First-principles data

| crystal | space group | functional | result |
|---|---|---|---|
| HfZrSn2S8 | I-4m2 | GAM | volume 24.1 Å³/atom |
| BaRuTe | P-6m2 | DFT-r2SCAN | resistivity times mean free path, ρλ (along c) 278.3 10⁻¹⁶ Ω m² |